With PW91, we obtain for Zr2HfSiO8 in P-4m2 an electron effective mass of 0.40 m_e.
Calculations on BaAl2HfO6 in I-42m with GGA-PBEsol (remark: doubtful) yield a mean distance from the Hf site to its 4 nearest neighbours of 2.094 Å.
Calculations on SnPbCs4Se6 in Cm ((001) plane strained biaxially by +3%) with GGA-PBE yield a lattice constant a of 15.77 Å, a lattice constant b of 7.882 Å, a lattice constant c of 10.91 Å, a density of 4.069 g/cm³, a mean distance to the nearest neighbour of 2.951 Å and a shortest distance from Cs to its first shell of neighbours of 3.663 Å.
Calculations on Ge2SSe3 in P3m1 with PBE+D3(BJ) yield a density of 5.316 g/cm³, a mean distance to the nearest neighbour of 2.526 Å, a lattice constant a of 3.551 Å, a lattice constant c of 11.85 Å and a mean distance from the Ge site to its 6 nearest neighbours of 2.533 Å.
Calculations on AgMn2Te4 in Fd-3m with PET-OMat-S (machine-learned potential) yield a shear modulus (Hill average) of 12.28 GPa, a Young's modulus (Hill average) of 33.85 GPa, an elastic constant C11 of 60.66 GPa, an elastic constant C12 of 39.20 GPa, an elastic constant C44 of 13.44 GPa and a Poisson's ratio (Hill average) of 0.378.
Calculations on Co2VTi in Pmm2 (+2.4% (001) biaxial strain, out-of-plane dimension fixed) with PET-OMAD-S (machine-learned potential) yield an energy relative to the unstrained cell of 18.81 meV/atom and a mean in-plane stress, positive in tension of 9.906 GPa.
With r²SCANh, we obtain for Hf2ZrMoO8 in Amm2 a largest spin moment on one atom of 1.784 μB.
With GGA-PBE, we obtain for SnSiO4 in P2 an electron effective mass of 0.47 m_e.
Calculations on zircon-type lutetium orthophosphate with HSE06@PBE yield a computed smallest direct gap of 7.996 eV. In the lab, LuPO4 (I41/amd) shows a band gap of 8.3 eV.
With rev-vdW-DF2, we obtain for ZrSnS3Se in P3m1 (+1.5% biaxial strain in the (0001) plane, other dimensions held) a computed smallest direct gap of 1.140 eV.
With GGA-PBEsol, we obtain for kyawthuite (bismuth antimonate) (applied [010]–[001] shear of +2.4%) an energy relative to the unstrained cell of 2.193 meV/atom and a shear stress of 2.238 GPa.
Calculations on SnPbCs2I6 in Pmc21 ((001) plane strained biaxially by +0.75%) with LDA yield an energy relative to the unstrained cell of 0.312 meV/atom and a mean in-plane stress, positive in tension of 0.171 GPa.